First-principles data

C$_{19}$H$_{15}$N$_3$O (space group No. 2) was studied in r2SCAN+rVV10, where its field gradient Vzz (O) equals 17.2 ×10²¹ V/m², its field gradient's asymmetry (O) equals 0.68, its quadrupole coupling size (O) equals 10.7 MHz and its highest NQR line (O) equals 2.97 MHz.